{"compound": "hexagonal Rh₃Mn₃ScP₄", "space_group": "#187", "method": "r2SCAN", "ΔHf [eV/atom]": -0.91}